- reaction Ni(tmeda)Cl2(g) → Ni(s) + 5/2 C(s) + N2(g) + 7/2 CH4(g) + 2 HCl(g), tmeda: tetramethylethylenediamine: r2SCAN+rVV10//rev-vdW-DF2 (remark: this method missed its lab check, putting depositions too far uphill) electronic energy of reaction -0.18 eV, reaction free energy at 200 °C with each gas at 1 bar -4.68 eV, reaction free energy at 300 °C with each gas at 1 bar -5.48 eV, reaction free energy at 400 °C with each gas at 1 bar -6.28 eV